Calculated properties

perovskite F3MnTl by r2SCAN+U => Mn-projected spin moment magnitude from a calculation with spin-orbit coupling 4.26 μB
F8MoNaPb2 (space group P2/m, no. 10) by DFT-HSE06 => theoretical band gap Eg 3.49 eV
Au3Cu4In (space group Pmma, no. 51) by DFT-r2SCAN => ε″ (interband, 3 eV) 7.5, ε″ (interband, 5 eV) 5.2
F6Li2NaRh (space group R3, no. 146) by DFT-r2SCAN => first-neighbor distance r(Li–F) 1.90 Å, first-neighbor distance r(Rh–F) 1.97 Å, first-neighbor distance r(Na–F) 2.19 Å